Relaxed structures from a DFT study of a Mo vacancy near the interface of amorphous HfO2 on monolayer MoS2

They can include metastable forms and reference structures, such as a clean host or a free molecule. Learned potentials proposed many of the starting structures, and made any amorphous part.

A periodic cell (H8Hf46Mo15O96S32, charge +1, net moment 1 μB), relaxed in HSE06+D3(BJ):
197
Lattice="12.6898 0 0 0 10.9897 0 0 0 19.6023" pbc="T T T"
S 4.411 1.307 1.649
S 7.586 1.341 1.641
S 6.028 4.076 1.612
S 9.215 4.105 1.628
S 1.309 6.629 1.585
S 4.418 6.826 1.649
S 7.624 6.853 1.611
S 6.028 9.594 1.626
S 1.235 1.316 1.684
S 10.78 1.358 1.701
S 2.87 3.994 1.665
S 12.367 4.037 1.66
S 10.852 6.89 1.654
S 9.193 9.617 1.667
S 12.421 9.577 1.979
S 2.52 9.353 2.303
Mo 6.042 5.907 3.148
Mo 9.209 5.949 3.144
Mo 5.998 0.409 3.192
Mo 9.156 0.446 3.196
Mo 1.263 3.137 3.22
Mo 4.484 3.136 3.187
Mo 7.61 3.193 3.154
Mo 10.756 3.199 3.207
Mo 2.861 5.824 3.17
Mo 12.429 5.874 3.166
Mo 4.586 8.633 3.216
Mo 7.598 8.673 3.172
Mo 10.738 8.739 3.234
Mo 2.832 0.542 3.253
Mo 12.343 0.51 3.301
S 2.615 9.408 4.337
S 7.571 1.374 4.713
S 2.904 4.038 4.726
S 6.054 4.102 4.7
S 9.167 4.15 4.703
S 12.361 4.094 4.726
S 1.31 6.697 4.691
S 4.459 6.783 4.706
S 7.621 6.834 4.682
S 10.808 6.838 4.677
S 9.132 9.586 4.702
S 4.462 1.344 4.769
S 1.257 1.375 4.805
S 10.687 1.393 4.763
S 6.061 9.589 4.775
S 12.339 9.663 4.875
O 11.957 9.985 6.38
H 9.328 10.16 6.58
H 11.143 7.34 6.922
H 8.785 3.668 7.09
O 2.5 2.128 7.246
O 12.065 2.278 7.314
O 9.456 10.756 7.33
H 6.245 5.495 7.443
O 11.993 7.388 7.368
Hf 10.328 1.591 7.532
O 1.51 4.755 7.611
O 6.717 6.332 7.564
O 8.749 2.947 7.741
O 3.581 6.621 7.661
O 5.276 3.93 7.793
O 1.854 9.832 7.817
O 4.286 9.837 7.763
O 5.142 1.126 8.244
Hf 3.076 0.552 8.275
Hf 1 2.846 8.349
Hf 3.525 4.719 8.273
O 10.958 4.819 8.349
Hf 12.672 9.168 8.27
Hf 0.008 5.769 8.546
O 7.588 9.037 8.453
Hf 6.511 2.638 8.637
Hf 3.221 8.274 8.554
Hf 5.973 10.248 8.793
O 1.192 7.59 8.902
O 7.527 0.717 9.122
O 10.456 0.845 9.331
O 1.075 1.093 9.251
Hf 7.213 7.09 9.254
O 10.757 8.93 9.322
O 9.138 6.477 9.42
Hf 9.127 10.099 9.355
O 5.295 8.143 9.517
O 2.899 3.212 9.586
O 7.468 4.442 9.573
Hf 9.572 4.463 9.739
O 0.504 4.246 9.877
O 3.738 5.501 10.164
O 0.454 9.725 10.229
O 3.186 0.159 10.259
O 12.219 6.577 10.412
O 5.949 2.56 10.513
O 3.006 8.251 10.637
O 11.094 3.248 10.654
O 5.834 10.615 10.725
O 8.5 8.59 10.816
Hf 10.249 7.412 10.925
O 8.579 2.681 10.952
Hf 1.184 0.513 11.149
O 6.477 6.274 11.063
Hf 0.873 8.001 11.127
Hf 4.589 7.013 11.23
O 8.909 10.977 11.248
Hf 10.344 1.582 11.31
Hf 7.141 1.107 11.389
O 10.284 5.425 11.405
Hf 2.988 3.976 11.469
Hf 6.829 4.196 11.566
Hf 12.228 4.71 11.669
Hf 4.086 10.263 11.833
O 1.539 5.383 11.945
O 12.065 0.752 12.14
O 1.829 2.275 12.078
O 11.668 8.319 12.088
O 4.916 4.229 12.304
O 5.19 8.633 12.436
O 2.1 10.223 12.415
Hf 8.299 9.333 12.74
O 4.589 0.7 12.993
O 6.921 2.455 13.004
O 8.215 4.715 13.005
O 9.318 7.441 12.962
O 1.528 7.886 12.972
O 3.785 6.555 13.079
O 7.162 10.909 13.122
O 9.847 1.73 13.264
O 12.35 3.585 13.355
O 9.984 9.87 13.497
O 12.219 6.164 13.601
O 2.826 4.03 13.675
Hf 1.826 6.088 13.954
Hf 11.091 7.976 14.041
Hf 11.222 0.39 14.121
Hf 1.367 2.604 14.121
O 6.06 5.982 14.162
Hf 8.586 3.065 14.271
Hf 5.045 7.76 14.286
O 7.208 8.346 14.336
Hf 1.638 9.46 14.336
Hf 5.954 0.936 14.414
Hf 8.094 6.329 14.379
Hf 4.68 4.5 14.45
O 12.294 9.623 14.489
O 1.74 0.545 14.619
O 3.592 9.126 14.785
O 4.843 2.527 15.128
O 10.043 6.215 15.104
Hf 11.615 4.814 15.16
O 12.49 1.772 15.319
O 0.982 4.585 15.292
O 1.376 7.559 15.321
O 10.237 3.305 15.428
O 3.485 5.886 15.431
O 7.575 1.821 15.503
O 7.859 4.581 15.489
O 5.747 10.342 15.609
O 10.229 0.566 15.783
O 10.027 8.734 15.848
O 2.304 2.601 16.074
O 5.266 7.845 16.317
O 12.033 6.553 16.396
O 7.891 6.999 16.458
O 5.328 4.559 16.565
Hf 7.076 8.948 16.55
O 1.686 9.69 16.589
Hf 1.321 0.733 16.677
Hf 3.918 9.528 16.803
Hf 11.279 2.106 17.017
Hf 4.274 2.459 17.084
O 11.887 4.095 17.129
Hf 10.235 7.152 17.101
O 8.125 10.537 17.121
Hf 0.877 7.743 17.211
O 3.375 0.546 17.268
Hf 1.275 3.996 17.262
Hf 7.247 5.113 17.316
Hf 10.317 10.21 17.329
O 12.121 0.145 17.375
Hf 3.841 6.01 17.424
Hf 7.799 1.574 17.478
O 1.692 5.938 17.785
O 3.097 7.943 17.773
O 5.852 1.577 17.889
O 11.699 8.481 17.9
O 0.594 2.222 17.974
O 3.295 4.01 18.011
O 7.86 3.461 18.091
O 5.667 9.518 18.094
O 9.791 1.289 18.161
O 9.206 5.695 18.203
O 9.103 8.57 18.281
H 5.838 10.408 18.43
O 5.699 6.094 18.505
H 9.574 4.926 18.644
H 5.851 6.769 19.17
H 9.056 8.444 19.23

A periodic cell (H8Hf46Mo15O96S32, charge -3, net moment 1 μB), relaxed in HSE06+D3(BJ):
197
Lattice="12.6898 0 0 0 10.9897 0 0 0 19.6023" pbc="T T T"
S 1.252 1.632 1.543
S 4.441 1.692 1.522
S 7.608 1.671 1.524
S 10.759 1.652 1.544
S 2.809 4.346 1.545
S 6 4.407 1.535
S 1.184 7.021 1.514
S 7.561 7.148 1.508
S 10.74 7.081 1.507
S 4.32 7.192 1.544
S 9.188 9.922 1.48
S 2.909 9.983 1.516
S 6.019 9.958 1.518
S 12.309 4.314 1.554
S 9.18 4.374 1.565
S 0.016 9.686 2.038
Mo 5.962 6.258 3.043
Mo 10.679 8.912 3.026
Mo 7.584 9.003 3.02
Mo 4.439 9.065 3.049
Mo 9.176 0.728 3.067
Mo 2.873 0.796 3.07
Mo 6.026 0.774 3.061
Mo 12.329 0.809 3.093
Mo 1.233 3.44 3.091
Mo 10.728 3.441 3.122
Mo 4.438 3.49 3.07
Mo 7.581 3.498 3.075
Mo 12.292 6.145 3.059
Mo 2.759 6.168 3.055
Mo 9.14 6.219 3.064
S 0.014 9.656 4.061
S 1.263 1.619 4.615
S 4.456 1.684 4.608
S 7.591 1.665 4.609
S 2.838 4.367 4.613
S 5.992 4.448 4.596
S 9.138 4.409 4.633
S 12.329 4.357 4.627
S 1.211 7.032 4.569
S 10.736 7.117 4.583
S 4.338 7.194 4.55
S 7.542 7.178 4.565
S 6.036 9.924 4.591
S 9.165 9.851 4.552
S 2.916 9.972 4.591
S 10.723 1.593 4.673
H 8.973 10.117 6.627
H 11.48 7.391 6.707
H 8.976 3.323 7.122
O 11.936 10.559 7.196
O 2.55 2.011 7.297
Hf 10.765 1.095 7.449
O 12.072 2.501 7.425
H 6.321 5.386 7.364
O 12.187 7.457 7.364
O 9.171 10.69 7.379
O 6.748 6.224 7.577
O 1.607 4.69 7.658
O 3.676 6.52 7.692
O 5.35 3.793 7.828
O 8.927 2.771 7.918
O 4.326 9.709 7.861
O 1.92 9.698 7.987
Hf 3.118 0.43 8.296
O 5.197 1.006 8.272
Hf 3.609 4.631 8.281
Hf 1.065 2.788 8.373
O 11.024 4.932 8.358
Hf 12.675 9.217 8.387
Hf 0.107 5.76 8.544
O 7.58 8.899 8.51
Hf 3.263 8.142 8.633
Hf 6.62 2.517 8.653
Hf 6.001 10.141 8.849
O 1.303 7.441 9.08
O 7.517 0.592 9.263
O 1.076 1.027 9.304
Hf 7.22 6.967 9.27
O 10.483 0.65 9.393
O 9.122 6.352 9.448
O 10.735 8.775 9.426
Hf 9.132 9.989 9.389
O 2.979 3.148 9.637
O 7.499 4.319 9.591
Hf 9.627 4.323 9.601
O 5.321 8.001 9.59
O 0.573 4.192 9.908
O 3.737 5.463 10.191
O 3.198 0.103 10.317
O 12.214 6.477 10.445
O 0.466 9.632 10.364
O 5.988 2.455 10.532
O 11.124 3.124 10.595
O 3.077 8.217 10.755
O 5.821 10.487 10.788
Hf 10.241 7.278 10.94
O 8.479 8.462 10.87
O 8.581 2.557 11.017
O 6.512 6.141 11.105
Hf 1.205 0.444 11.191
Hf 0.894 7.868 11.18
Hf 10.335 1.478 11.29
Hf 4.64 6.905 11.294
O 8.907 10.851 11.31
Hf 7.135 0.983 11.43
O 10.284 5.271 11.384
Hf 2.978 3.938 11.48
Hf 6.873 4.074 11.571
Hf 12.219 4.606 11.629
Hf 4.067 10.126 11.859
O 1.525 5.359 11.983
O 1.825 2.224 12.113
O 11.67 8.18 12.134
O 12.074 0.693 12.178
O 4.921 4.145 12.311
O 5.231 8.529 12.5
O 2.111 10.175 12.496
Hf 8.299 9.222 12.773
O 8.228 4.602 13.047
O 9.317 7.326 13.006
O 1.554 7.82 13.038
O 4.597 0.544 13.058
O 6.908 2.348 13.05
O 3.79 6.458 13.131
O 7.175 10.802 13.191
O 9.849 1.63 13.283
O 12.351 3.532 13.37
O 9.992 9.763 13.521
O 2.811 3.965 13.7
O 12.235 6.106 13.69
Hf 1.814 6.016 14.004
Hf 11.218 0.3 14.126
Hf 1.35 2.536 14.146
Hf 11.091 7.887 14.071
O 6.064 5.888 14.185
Hf 8.58 2.948 14.298
Hf 5.05 7.667 14.342
Hf 8.097 6.221 14.411
O 7.217 8.241 14.387
Hf 1.644 9.383 14.399
Hf 5.95 0.821 14.468
Hf 4.674 4.416 14.458
O 12.296 9.536 14.518
O 1.734 0.469 14.666
O 3.594 9.031 14.858
O 4.827 2.438 15.129
Hf 11.61 4.731 15.197
O 10.048 6.124 15.154
O 12.476 1.692 15.33
O 0.977 4.502 15.333
O 10.237 3.215 15.443
O 1.359 7.479 15.391
O 7.856 4.473 15.516
O 3.485 5.804 15.464
O 7.57 1.725 15.556
O 5.745 10.244 15.696
O 10.235 0.465 15.795
O 10.007 8.64 15.88
O 2.283 2.526 16.099
O 5.282 7.741 16.347
O 12.03 6.454 16.489
O 7.89 6.872 16.473
O 5.322 4.463 16.57
Hf 7.106 8.822 16.631
O 1.679 9.612 16.647
Hf 1.317 0.652 16.711
Hf 3.945 9.451 16.874
Hf 11.265 2.015 17.034
Hf 4.26 2.39 17.094
Hf 10.224 7.064 17.146
O 8.124 10.461 17.117
O 11.876 3.999 17.15
O 3.376 0.469 17.267
Hf 1.261 3.914 17.305
Hf 7.242 5.01 17.346
Hf 0.873 7.662 17.286
O 12.109 0.06 17.392
Hf 10.294 10.132 17.361
Hf 7.765 1.473 17.543
Hf 3.838 5.927 17.46
O 1.689 5.85 17.812
O 3.088 7.847 17.768
O 5.825 1.544 17.894
O 11.652 8.424 17.934
O 0.575 2.135 17.984
O 3.284 3.931 18.016
O 7.881 3.366 18.097
O 9.781 1.187 18.159
O 9.184 5.614 18.221
O 5.696 9.277 18.155
O 8.995 8.471 18.252
O 5.692 6.001 18.505
H 9.511 4.945 18.831
H 5.861 9.862 18.906
H 8.866 8.347 19.197
H 5.804 6.551 19.288

A periodic cell (H8Hf46Mo15O96S32), relaxed in HSE06+D3(BJ):
197
Lattice="12.6898 0 0 0 10.9897 0 0 0 19.6023" pbc="T T T"
S 7.583 1.357 1.645
S 6.039 4.084 1.62
S 9.23 4.13 1.635
S 1.323 6.688 1.603
S 4.459 6.829 1.629
S 7.649 6.877 1.613
S 6.003 9.599 1.639
S 1.239 1.349 1.697
S 4.403 1.319 1.657
S 10.786 1.386 1.714
S 2.886 4.033 1.673
S 12.385 4.059 1.665
S 10.879 6.935 1.668
S 9.187 9.65 1.663
S 12.404 9.628 1.977
S 2.5 9.364 2.301
Mo 6.065 5.924 3.148
Mo 9.231 5.973 3.148
Mo 5.994 0.42 3.194
Mo 9.153 0.47 3.199
Mo 4.488 3.149 3.192
Mo 1.277 3.17 3.229
Mo 7.622 3.21 3.158
Mo 10.765 3.228 3.217
Mo 2.94 5.875 3.172
Mo 12.482 5.894 3.166
Mo 4.548 8.594 3.211
Mo 7.595 8.701 3.168
Mo 10.733 8.792 3.235
Mo 2.821 0.551 3.261
Mo 12.351 0.558 3.32
S 2.592 9.414 4.331
S 7.566 1.39 4.717
S 2.927 4.082 4.731
S 6.067 4.114 4.699
S 12.378 4.124 4.734
S 9.176 4.177 4.71
S 1.322 6.763 4.66
S 4.502 6.785 4.724
S 7.642 6.861 4.678
S 10.838 6.882 4.664
S 9.116 9.614 4.702
S 1.269 1.41 4.816
S 4.461 1.354 4.771
S 10.682 1.422 4.771
S 6.033 9.588 4.758
S 12.335 9.708 4.888
O 11.944 10.034 6.412
H 9.277 10.141 6.58
H 11.265 7.34 6.772
H 8.811 3.636 7.064
O 2.514 2.156 7.273
O 12.054 2.287 7.339
O 12.035 7.405 7.349
O 9.426 10.73 7.336
H 6.24 5.487 7.423
Hf 10.329 1.558 7.501
O 1.504 4.762 7.619
O 6.705 6.322 7.57
O 8.78 2.942 7.747
O 3.575 6.615 7.681
O 5.277 3.922 7.803
O 1.85 9.838 7.826
O 4.279 9.836 7.774
Hf 3.073 0.558 8.275
O 5.14 1.122 8.251
Hf 3.519 4.706 8.263
Hf 12.661 9.188 8.254
Hf 0.992 2.856 8.353
O 10.966 4.847 8.351
Hf 0.013 5.788 8.544
O 7.581 9.027 8.458
Hf 6.515 2.631 8.632
Hf 3.211 8.274 8.556
Hf 5.97 10.243 8.788
O 1.187 7.605 8.925
O 7.522 0.709 9.127
Hf 7.206 7.084 9.249
O 10.454 0.824 9.32
O 1.075 1.099 9.251
O 10.753 8.913 9.33
O 9.128 6.467 9.424
Hf 9.126 10.085 9.353
O 5.292 8.138 9.519
O 2.899 3.214 9.6
O 7.471 4.425 9.569
Hf 9.577 4.455 9.719
O 0.504 4.252 9.88
O 3.731 5.499 10.166
O 0.439 9.741 10.229
O 3.182 0.164 10.262
O 12.22 6.578 10.422
O 5.951 2.552 10.511
O 11.094 3.238 10.643
O 3.009 8.262 10.643
O 5.826 10.607 10.724
O 8.494 8.579 10.82
Hf 10.246 7.402 10.923
O 8.578 2.668 10.951
Hf 1.183 0.516 11.146
O 6.473 6.26 11.058
Hf 0.863 8.02 11.123
Hf 4.588 7.007 11.223
O 8.907 10.965 11.247
Hf 10.341 1.571 11.295
Hf 7.14 1.095 11.383
O 10.281 5.413 11.397
Hf 2.99 3.977 11.472
Hf 6.832 4.185 11.56
Hf 12.225 4.705 11.662
Hf 4.078 10.248 11.827
O 1.535 5.369 11.956
O 12.062 0.752 12.137
O 1.826 2.274 12.082
O 11.66 8.319 12.089
O 4.92 4.216 12.304
O 5.19 8.624 12.437
O 2.089 10.214 12.41
Hf 8.294 9.321 12.741
O 4.58 0.677 13
O 6.918 2.442 13.002
O 8.216 4.702 13.003
O 9.316 7.429 12.963
O 1.524 7.878 12.969
O 3.781 6.546 13.07
O 7.156 10.898 13.119
O 9.844 1.722 13.255
O 12.345 3.582 13.354
O 9.977 9.862 13.498
O 12.214 6.161 13.605
O 2.827 4.023 13.681
Hf 1.824 6.083 13.953
Hf 11.086 7.97 14.042
Hf 11.217 0.385 14.115
Hf 1.362 2.6 14.119
O 6.059 5.973 14.153
Hf 8.582 3.051 14.269
Hf 5.039 7.747 14.284
O 7.206 8.334 14.336
Hf 1.633 9.452 14.335
Hf 5.95 0.921 14.415
Hf 4.681 4.49 14.449
Hf 8.092 6.318 14.379
O 12.289 9.619 14.484
O 1.736 0.538 14.614
O 3.587 9.114 14.784
O 4.838 2.514 15.122
O 10.041 6.205 15.107
Hf 11.612 4.805 15.16
O 12.485 1.764 15.313
O 0.981 4.579 15.292
O 1.364 7.554 15.321
O 10.234 3.295 15.423
O 3.49 5.891 15.423
O 7.572 1.807 15.502
O 7.854 4.568 15.484
O 5.743 10.33 15.611
O 10.226 0.555 15.777
O 10.025 8.722 15.845
O 2.297 2.592 16.071
O 5.264 7.832 16.312
O 12.03 6.538 16.407
O 5.327 4.551 16.549
O 7.889 6.982 16.454
Hf 7.074 8.929 16.559
O 1.683 9.683 16.586
Hf 1.317 0.725 16.672
Hf 3.918 9.521 16.801
Hf 11.275 2.095 17.015
Hf 4.27 2.451 17.08
O 11.884 4.082 17.124
Hf 10.233 7.143 17.105
O 8.121 10.525 17.111
Hf 0.875 7.735 17.215
O 3.373 0.537 17.259
Hf 1.271 3.987 17.264
Hf 7.249 5.099 17.319
Hf 10.314 10.201 17.33
O 12.118 0.135 17.365
Hf 3.842 6.003 17.423
Hf 7.793 1.558 17.481
O 1.692 5.929 17.774
O 3.091 7.935 17.762
O 5.847 1.578 17.88
O 11.693 8.479 17.891
O 0.589 2.211 17.965
O 3.293 4.005 17.996
O 7.871 3.445 18.077
O 5.664 9.481 18.093
O 9.789 1.269 18.153
O 9.201 5.688 18.201
O 9.092 8.561 18.273
O 5.7 6.067 18.493
H 5.841 10.333 18.507
H 9.561 4.947 18.694
H 9.031 8.441 19.224
H 5.823 6.631 19.261

A periodic cell (H8Hf46Mo15O96S32, charge -4), relaxed in HSE06+D3(BJ):
197
Lattice="12.6898 0 0 0 10.9897 0 0 0 19.6023" pbc="T T T"
S 9.199 9.954 1.444
S 1.281 1.62 1.55
S 4.461 1.696 1.504
S 7.623 1.682 1.504
S 10.77 1.674 1.524
S 12.354 4.313 1.544
S 2.842 4.367 1.541
S 6.032 4.407 1.524
S 1.223 7.059 1.503
S 10.8 7.104 1.509
S 4.383 7.18 1.516
S 7.612 7.163 1.494
S 2.908 9.969 1.512
S 6.024 9.954 1.507
S 9.219 4.391 1.554
S 0.014 9.714 2.019
Mo 6.041 0.782 3.043
Mo 12.366 6.145 3.044
Mo 2.846 6.2 3.043
Mo 6.009 6.263 3.027
Mo 4.468 9.016 3.035
Mo 7.61 9.029 3.002
Mo 10.675 8.972 3.009
Mo 9.186 0.749 3.05
Mo 2.919 0.775 3.058
Mo 12.308 0.822 3.085
Mo 1.269 3.443 3.084
Mo 4.461 3.491 3.059
Mo 7.613 3.506 3.059
Mo 10.757 3.452 3.113
Mo 9.189 6.235 3.051
S 0.024 9.673 4.038
S 1.248 7.072 4.544
S 7.591 7.197 4.545
S 1.292 1.604 4.59
S 4.482 1.685 4.599
S 7.604 1.677 4.593
S 2.875 4.389 4.602
S 9.17 4.426 4.62
S 12.372 4.361 4.616
S 6.028 4.45 4.579
S 10.799 7.144 4.552
S 4.407 7.181 4.551
S 6.046 9.923 4.57
S 9.171 9.88 4.551
S 2.921 9.958 4.572
S 10.726 1.608 4.677
H 11.541 7.388 6.643
H 8.961 10.131 6.608
H 8.942 3.321 7.116
O 11.941 10.555 7.208
O 2.55 2.015 7.316
H 6.319 5.414 7.297
Hf 10.761 1.085 7.416
O 12.188 7.451 7.365
O 9.166 10.676 7.383
O 12.057 2.498 7.458
O 6.74 6.233 7.581
O 1.594 4.682 7.667
O 3.673 6.51 7.698
O 5.341 3.783 7.832
O 8.894 2.785 7.923
O 4.321 9.697 7.872
O 1.915 9.686 8
Hf 3.112 0.42 8.292
O 5.19 0.999 8.277
Hf 3.599 4.621 8.27
Hf 1.059 2.781 8.384
O 11.017 4.924 8.371
Hf 12.671 9.206 8.391
Hf 0.096 5.756 8.539
O 7.571 8.892 8.522
Hf 3.258 8.13 8.64
Hf 6.613 2.516 8.651
Hf 5.996 10.137 8.85
O 1.3 7.426 9.092
O 7.509 0.588 9.265
O 1.073 1.018 9.312
Hf 7.21 6.958 9.275
O 10.464 0.656 9.381
O 10.73 8.773 9.434
Hf 9.127 9.988 9.384
O 9.114 6.347 9.454
O 2.975 3.148 9.646
O 7.483 4.326 9.601
Hf 9.613 4.316 9.603
O 5.312 7.99 9.6
O 0.575 4.189 9.923
O 3.725 5.465 10.191
O 3.193 0.097 10.317
O 12.199 6.472 10.443
O 0.465 9.619 10.373
O 5.983 2.451 10.534
O 11.116 3.123 10.6
O 3.07 8.212 10.766
O 5.817 10.48 10.791
Hf 10.232 7.276 10.944
O 8.472 8.458 10.877
O 8.574 2.555 11.012
O 6.505 6.139 11.119
Hf 1.2 0.435 11.196
Hf 0.889 7.852 11.188
Hf 10.328 1.472 11.28
Hf 4.631 6.896 11.303
O 8.899 10.848 11.31
Hf 7.128 0.979 11.431
O 10.272 5.268 11.391
Hf 2.957 3.947 11.478
Hf 6.86 4.07 11.577
Hf 12.206 4.605 11.63
Hf 4.062 10.12 11.86
O 1.51 5.379 11.988
O 1.816 2.221 12.117
O 11.663 8.17 12.14
O 12.065 0.689 12.173
O 4.904 4.148 12.309
O 5.224 8.527 12.505
O 2.111 10.177 12.507
Hf 8.289 9.217 12.777
O 9.31 7.323 13.014
O 4.596 0.535 13.061
O 6.901 2.346 13.052
O 8.217 4.598 13.051
O 3.779 6.459 13.142
O 1.545 7.824 13.05
O 7.172 10.803 13.197
O 9.84 1.63 13.278
O 12.346 3.536 13.373
O 9.984 9.761 13.52
O 2.794 3.972 13.701
O 12.228 6.11 13.707
Hf 1.801 6.021 14.018
Hf 11.207 0.302 14.126
Hf 11.08 7.888 14.08
Hf 1.339 2.537 14.151
O 6.053 5.886 14.187
Hf 8.57 2.944 14.305
Hf 8.088 6.218 14.416
Hf 5.044 7.671 14.351
O 7.209 8.236 14.388
Hf 1.636 9.383 14.411
Hf 5.944 0.817 14.477
Hf 4.659 4.42 14.461
O 12.288 9.539 14.516
O 1.725 0.469 14.672
O 3.584 9.027 14.872
O 4.814 2.436 15.123
Hf 11.601 4.732 15.209
O 10.04 6.124 15.163
O 12.464 1.693 15.328
O 0.967 4.503 15.343
O 10.23 3.214 15.441
O 1.34 7.481 15.406
O 7.847 4.471 15.519
O 3.472 5.804 15.472
O 7.56 1.723 15.565
O 5.736 10.237 15.7
O 10.228 0.461 15.793
O 10.001 8.635 15.881
O 2.27 2.527 16.101
O 5.275 7.736 16.352
O 12.019 6.446 16.514
O 7.88 6.866 16.472
O 5.312 4.461 16.563
Hf 1.308 0.651 16.717
Hf 7.099 8.815 16.653
O 1.667 9.612 16.657
Hf 3.94 9.451 16.891
Hf 11.255 2.011 17.038
Hf 4.248 2.392 17.091
O 8.119 10.462 17.099
O 11.865 3.993 17.154
Hf 10.212 7.064 17.159
O 3.366 0.471 17.261
Hf 1.251 3.912 17.317
Hf 0.862 7.661 17.308
O 12.098 0.059 17.389
Hf 7.235 5.007 17.355
Hf 10.281 10.131 17.369
Hf 3.829 5.925 17.47
Hf 7.751 1.464 17.561
O 1.682 5.848 17.811
O 3.078 7.845 17.769
O 5.809 1.545 17.883
O 11.632 8.431 17.934
O 0.563 2.13 17.983
O 3.275 3.931 18.011
O 7.877 3.359 18.085
O 9.772 1.179 18.154
O 9.17 5.614 18.226
O 8.963 8.47 18.244
O 5.688 9.281 18.159
O 5.687 5.996 18.5
H 9.478 4.992 18.896
H 5.84 9.778 18.98
H 8.826 8.351 19.191
H 5.771 6.474 19.335
